Computed values

GGA-PBEsol gives the (001) facet of KSbO2 (C2/c) (t_film = 9.2 Å) a theoretical smallest direct gap of 1.981 eV.